{"formula": "CF2C(O)CC(CF3)O on Rh(100)", "xc": "rev-vdW-DF2", "shortest O-Rh distance (adsorbate O, surface Rh) [angstrom]": 2.06, "shortest C-Rh distance (adsorbate C, surface Rh) [angstrom]": 1.99, "longest O–C bond in the adsorbed species [angstrom]": 1.37, "maximum C-C bond length within the adsorbate [angstrom]": 1.53, "longest C–F bond in the adsorbed species [angstrom]": 1.36}